Relaxed structures from a DFT study of Sb on Si's site next to interstitial Cl in Si (Fd-3m)

They can include metastable forms and reference structures, such as a clean host or a free molecule. Learned potentials proposed many of the starting structures, and made any amorphous part.

A periodic cell (ClSbSi255), relaxed in r2SCAN:
257
Lattice="-10.8885 10.8885 10.8885 10.8885 -10.8885 10.8885 10.8885 10.8885 -10.8885" pbc="T T T"
Si 9.521 9.536 -9.513
Si 10.894 8.205 -8.144
Si 9.532 6.815 -6.808
Si 14.948 6.807 -6.792
Si 9.476 12.277 -6.777
Si 12.054 9.598 -6.597
Si 10.891 5.451 -5.45
Si 16.323 5.447 -5.438
Si 8.155 8.163 -5.439
Si 8.128 13.633 -5.425
Si 10.727 10.938 -5.285
Si 9.531 4.089 -4.087
Si 14.974 4.079 -4.08
Si 6.798 6.801 -4.081
Si 12.245 6.819 -4.091
Si 4.079 9.524 -4.081
Si 6.786 12.243 -4.074
Si 9.43 9.516 -3.991
Si 5.44 2.735 -2.729
Si 10.903 2.736 -2.727
Si 16.332 2.719 -2.72
Si 2.725 5.439 -2.714
Si 8.167 5.445 -2.723
Si 13.614 5.456 -2.731
Si 5.439 8.165 -2.718
Si 10.878 8.167 -2.713
Si 8.106 10.893 -2.663
Si 5.432 13.601 -2.726
Si 4.102 17.513 -1.543
Si 4.06 1.387 -1.376
Si 9.547 1.374 -1.373
Si 14.973 1.361 -1.36
Si 1.357 4.08 -1.353
Si 6.806 4.084 -1.361
Si 12.258 4.096 -1.367
Si 17.692 4.082 -1.364
Si 4.082 6.803 -1.358
Si 9.524 6.803 -1.354
Si 1.363 9.527 -1.357
Si 12.247 9.523 -1.356
Si 4.074 12.247 -1.358
Si 6.82 14.944 -1.37
Si 6.768 9.523 -1.323
Si 9.525 12.24 -1.349
Si 2.611 18.777 -0.275
Si 0.017 0.005 0.04
Si 2.713 2.733 0.032
Si 8.186 2.738 -0.005
Si 13.611 2.726 -0.006
Si 19.05 2.722 -0.003
Si 5.448 5.448 0
Si 10.897 5.451 0
Si 2.724 8.167 0.002
Si 8.163 8.167 0.007
Si 0 10.889 -0.001
Si 5.424 10.893 0.021
Si 10.892 10.882 0.006
Si 2.717 13.611 -0.002
Si 8.177 13.597 0.008
Si 5.471 16.303 -0.016
Si 6.837 1.387 1.37
Si 12.252 1.362 1.354
Si 17.689 1.363 1.358
Si 1.213 1.532 1.409
Si 4.081 4.101 1.367
Si 9.541 4.091 1.357
Si 14.969 4.085 1.357
Si 1.358 6.809 1.358
Si 6.805 6.805 1.364
Si 12.252 6.81 1.361
Si -1.361 9.531 1.359
Si 4.077 9.526 1.368
Si 9.527 9.526 1.365
Si 6.806 12.247 1.368
Si 1.36 12.252 1.361
Si 4.095 14.965 1.351
Si 1.343 17.679 1.362
Cl 2.9 -1.118 1.899
Si 10.893 -2.729 2.727
Si 8.183 -0.009 2.712
Si 13.607 -0.018 2.703
Si 19.042 0.008 2.731
Si 5.438 2.732 2.716
Si 10.889 2.72 2.716
Si 16.326 2.72 2.715
Si 8.165 5.441 2.717
Si 13.608 5.444 2.719
Si 2.715 5.455 2.729
Si 0.004 8.172 2.716
Si 5.443 8.167 2.722
Si 10.888 8.165 2.723
Si -2.72 10.892 2.719
Si 2.73 10.894 2.717
Si 8.167 10.886 2.726
Si -0.001 13.615 2.719
Si 5.45 13.612 2.727
Si -2.718 16.34 2.717
Si 2.729 16.33 2.708
Si -0.126 2.844 2.762
Si 2.282 0.423 3.157
Si 9.547 -4.096 4.095
Si 14.972 -4.081 4.081
Si 6.836 -1.355 4.101
Si 12.251 -1.366 4.083
Si 17.688 -1.365 4.085
Si 14.971 1.33 4.052
Si 9.531 1.358 4.08
Si 1.343 4.115 4.1
Si 6.806 4.081 4.083
Si 12.247 4.078 4.075
Si 17.674 4.093 4.077
Si -1.362 6.815 4.074
Si 4.086 6.808 4.086
Si 9.521 6.802 4.076
Si 14.964 6.808 4.08
Si -4.081 9.533 4.08
Si 1.381 9.529 4.065
Si 6.802 9.527 4.082
Si 12.248 9.527 4.085
Si -1.358 12.254 4.079
Si 4.088 12.252 4.085
Si 1.364 14.977 4.077
Si 6.809 14.963 4.096
Si 4.1 1.446 4.169
Si 16.331 -5.441 5.439
Si 2.703 -2.675 5.447
Si 13.611 -2.726 5.446
Si 10.888 -0.006 5.442
Si 16.326 -0.007 5.442
Si 8.167 2.717 5.439
Si 13.603 2.673 5.396
Si 5.443 5.444 5.445
Si 10.879 5.441 5.432
Si 16.32 5.442 5.435
Si -2.711 8.173 5.43
Si 2.729 8.171 5.443
Si 8.16 8.163 5.437
Si 13.605 8.164 5.443
Si -5.437 10.892 5.443
Si 0.035 10.896 5.41
Si 5.449 10.89 5.447
Si 10.887 10.885 5.448
Si -2.721 13.623 5.435
Si 2.726 13.616 5.44
Si 10.903 -5.45 5.457
Si 8.184 -2.727 5.457
Si 5.437 -0.011 5.451
Si 2.698 2.777 5.502
Si -0.011 5.467 5.46
Si 8.166 13.603 5.456
Si 14.97 4.011 6.733
Si -1.304 9.528 6.749
Si 9.531 -6.81 6.811
Si 14.973 -6.799 6.797
Si 6.804 -4.082 6.804
Si 12.258 -4.088 6.815
Si 4.078 -1.355 6.822
Si 9.54 -1.367 6.813
Si 1.338 1.38 6.844
Si 6.806 1.358 6.801
Si 12.247 1.353 6.8
Si -1.367 4.089 6.812
Si 4.082 4.116 6.839
Si 9.525 4.08 6.803
Si -4.069 6.798 6.778
Si 1.369 6.817 6.809
Si 6.805 6.804 6.805
Si 12.238 6.797 6.791
Si -6.792 9.517 6.795
Si 4.088 9.53 6.806
Si 9.519 9.521 6.796
Si 6.812 12.243 6.817
Si -4.076 12.263 6.793
Si 1.369 12.255 6.799
Si 13.578 5.324 8.048
Si -5.419 8.153 8.137
Si -2.623 10.921 8.068
Si 10.892 -8.174 8.173
Si 8.166 -5.445 8.166
Si 5.446 -2.722 8.169
Si 10.897 -2.723 8.173
Si 2.714 0.007 8.179
Si 8.165 -0.006 8.163
Si 13.607 -0.003 8.166
Si -0.012 2.741 8.194
Si 5.444 2.721 8.165
Si 10.879 2.71 8.163
Si -2.721 5.448 8.169
Si 8.167 5.444 8.166
Si 2.721 5.464 8.187
Si 0.012 8.174 8.159
Si 5.448 8.168 8.167
Si 10.877 8.168 8.157
Si -8.157 10.876 8.158
Si 2.726 10.892 8.163
Si 8.175 10.883 8.175
Si -3.951 9.548 9.401
Si 9.543 -9.537 9.541
Si 4.084 -4.082 9.525
Si 9.524 -4.079 9.525
Si 6.804 -1.359 9.526
Si 4.086 1.363 9.531
Si 9.521 1.353 9.524
Si 1.368 4.09 9.542
Si 6.806 4.082 9.526
Si 12.237 4.069 9.52
Si -1.336 6.8 9.52
Si 4.088 6.815 9.537
Si 9.528 6.806 9.529
Si 1.367 9.532 9.524
Si 6.81 9.526 9.53
Si 12.244 9.525 9.513
Si -5.252 11.035 10.697
Si 5.442 -5.443 10.886
Si 10.879 -5.438 10.889
Si 2.725 -2.723 10.889
Si 8.164 -2.717 10.888
Si 5.443 -0.002 10.889
Si 2.729 2.721 10.894
Si 8.158 2.713 10.885
Si 0.01 5.44 10.898
Si 5.447 5.445 10.889
Si 10.873 5.432 10.892
Si -2.695 8.155 10.873
Si 2.721 8.167 10.888
Si 8.171 8.17 10.892
Si 0.005 10.893 10.881
Si 5.444 10.886 10.886
Sb -5.945 8.701 11.403
Si 9.45 -6.735 12.243
Si 6.778 -4.055 12.245
Si 4.081 -1.359 12.248
Si 6.801 1.358 12.249
Si 9.515 4.071 12.245
Si 6.809 6.807 12.248
Si -1.344 9.517 12.238
Si 4.085 9.52 12.241
Si 1.384 1.339 12.251
Si -1.3 4.023 12.25
Si 4.088 4.084 12.252
Si -3.938 6.669 12.261
Si 1.366 6.804 12.254
Si 8.119 -5.399 13.614
Si 5.431 -2.708 13.614
Si 2.733 -0.009 13.615
Si 0.038 2.684 13.618
Si 5.448 2.724 13.612
Si -2.619 5.341 13.642
Si 2.726 5.442 13.613
Si 5.444 8.165 13.607
Si -5.234 7.965 13.736
Si -1.359 1.358 14.976
Si 4.089 1.361 14.973
Si 1.369 4.077 14.976
Si 6.809 4.093 14.965
Si 2.727 2.718 16.336
Si 1.364 1.355 17.696
